| Crystal | Symmetry | System | Method | Remark | Result |
|---|---|---|---|---|---|
| Al₂O₃ (amorphous) on MoS₂ (monolayer) | - | Al atom (bonded to 4 O at 1.71 to 1.86 Å; 1.7 Å from the defect's centre; 1.9 Å into the amorphous Al2O3 from the interface) at an O dangling bond (backed by two Al) (charge -1; 1.6 Å into the amorphous Al2O3 from the interface) in a stack | r2SCAN ΔSCF on HSE06+D3(BJ) geometries | atoms' shifts narrowly missed their lab check; one small model of the interface; the frozen core made Al's shifts 12% off in test molecules | Al 2p core-level shift (CLS) referenced to the same atom in the defect-free cell -1.45 eV |
| threefold-coordinated Ga atom with one dangling bond and three N neighbours, near the interface between SiO₂ and the polar faces of Al₀.₂₅Ga₀.₇₅N | - | 0.6 Å into the Al0.25Ga0.75N from interface 1, the metal face, (0001), of Al0.25Ga0.75N against SiO2, total charge 0, reaction: Ga• + HF → Ga-F + H | HISS | one path at one site in one model; not checked against measurements | ΔE(∞), reactants and products each at infinite separation 0.47 eV |
| reaction Rh(CH2CHCH2)(CO)2* → Rh(CH2CHCH2)(CO)* + CO* on Si-terminated MnP-type RhSi(011) (axes b < a < c) precovered with 7.6 I per nm² | - | in-plane cell area 1.58 nm² | harmonic transition-state theory on rev-vdW-DF2 | this method missed its lab check on clean surfaces' barriers; an adsorbed state may be short-lived; may be too fast, as any rise to the separated fragments isn't counted | decadic logarithm of the forward rate coefficient in s⁻¹ at 200 °C 1.8; decadic logarithm of the forward rate coefficient in s⁻¹ at 300 °C 3.9; decadic logarithm of the forward rate coefficient in s⁻¹ at 400 °C 5.3 |
| amorphous SiO₂ with an OH coverage of 4.1 nm⁻² | - | etch step (*O)SiF3 + HF(g) + NH3(g) → *OH + NH3(g) + SiF4(g) (HF breaking the last Si-O back bond, with NH3 as the proton's relay; once the site has reacted with 1 HF), Si site, starting bonds (Å): F 1.56, F 1.57, F 1.57, O 1.59, cell 1.45 nm² | rev-vdW-DF2//r2SCAN+rVV10 | not checked against measurements; a proton is already shared or passed in the adsorbed state; one patch of a glass that a learned potential made; one site of one small amorphous model; the surface is metastable, as it has a lower form | co-adsorption energy of both molecules before reaction (negative if bound) -1.64 eV |
| BiSbTe₃ | P2/m | Sr at the Sb position, chemically ordered alloy | DD-RSH-CAM + a hydrogenic model with r2SCAN's band mass | an unsure finite-size correction; spin-orbit coupling matters here, and is left out; this method missed its lab check | acceptor ionization energy (0/−) 0.00 eV; (0/−) level's depth below the conduction band minimum 0.47 eV |
| hydroxylated (0001) surface of α-Al₂O₃ with a bridging OH density of 15.3 nm⁻² | - | C atom (in a molecule with no bond to the surface; bonded to H, 2 C and Ru; C-C 1.41 to 1.42 Å, C-Ru 2.21 Å; one of 6 alike) of intact adsorbed (benzene)(1,3-cyclohexadiene)ruthenium, adsorption density 0.73 nm⁻² | r2SCAN ΔSCF on r2SCAN+rVV10 geometries | not checked against measurements | core-level C 1s binding-energy shift (relative to C bonded to H, 2 C and Ru in gaseous Ru(C6H6)(chd), a mean over 6 such atoms) -0.91 eV; initial-state part of the C 1s shift (relative to C bonded to H, 2 C and Ru in gaseous Ru(C6H6)(chd), a mean over 6 such atoms) -0.30 eV; final-state (screening) part of the C 1s shift (relative to C bonded to H, 2 C and Ru in gaseous Ru(C6H6)(chd), a mean over 6 such atoms) -0.61 eV |
| the gas-phase dissociative electron attachment e⁻ + Si(GeH3)(NMe2)3 → Si(NMe2)3 + GeH3⁻ | - | - | B2GP-PLYP-D3(BJ)//ωB97X-D3(BJ) | not checked against measurements | minimum energy thermochemically required for the reaction at 0 K 1.74 eV |
| SiH₃CH₃ adsorbed on the Ti-precovered Si-terminated C54-TiSi₂(111) surface (17.6 Ti/nm²) | - | in-plane cell area 1.36 nm² | r2SCAN+rVV10//rev-vdW-DF2 | the same calculation in rev-vdW-DF2 missed its lab check on clean surfaces; the program warned about an electronic state; an adsorbed state may be short-lived; it may split as it lands; it binds differently on the clean surface | change in E_ads with respect to the pristine surface (positive = less strongly bound) -1.90 eV |
| an In dangling bond (backed by two P and one O) near the interface of Al2O3 on In-terminated InP(001) | - | 0.4 Å into the InP from interface 2, the lower cation-terminated (001) face of InP against Al2O3, total charge +1, reaction: In-H + H on an anion → bare In + H2 | HISS + transition-state theory with a kT/h prefactor | one path at one site in one model; not checked against measurements | log10(k_forward [s⁻¹]), ZPE included, at 125 °C 3.0; log10(k_forward [s⁻¹]), ZPE included, at 400 °C 7.3 |
| distorted cubic TaN(100) without adsorbates | - | surface Ta atom (bonded to 5 N, and to C of the adsorbate; 0.5 Å below the adsorbate-free surface's top heavy atom; one of 2 alike) beside intact adsorbed pyrrole, adsorption density 0.65 nm⁻² | PBEsol ΔSCF on r2SCAN+rVV10 geometries | its lab check passed, but had no case like this; the thin slab distorts; the surface is metastable, as it has a lower form; the slab is probably too thin, so it may be 0.4 eV off; its calibration, in a metal, may not carry over | Ta 4f7/2 binding energy (referenced to the Fermi level, calibrated to one measured line) 23.54 eV |
| clean monoclinic HfO₂(1̄11) surface | - | band of the rock of CH3 bonded to N (the 2nd highest in wavenumber of 3 such; one mode per cell) at the reacting site after the step SiMe2(NMe2)2 → SiMe2(NMe2)* + NMe2*, in-plane cell area of 1.3 nm² | rev-vdW-DF2 | not checked against measurements; the product may have lower forms | IR band intensity per simulation cell (electric field along the surface normal) 0.7 km/mol |
| the reaction SiH(CH3)3* → Si(CH3)3* + H* on Ru(0001) precovered with 2.5 acac per nm² | - | 1.59 nm² cell, acac: acetylacetonate | harmonic transition-state theory on RPBE//rev-vdW-DF2 | the barrier may be far too high, as the top wasn't joined to the reactant; no saddle, as the path falls straight to the products; may be too fast, as any rise to the separated fragments isn't counted | decadic logarithm of the forward rate coefficient in s⁻¹ at 200 °C -0.9; decadic logarithm of the forward rate coefficient in s⁻¹ at 300 °C 1.2; decadic logarithm of the forward rate coefficient in s⁻¹ at 400 °C 2.7 |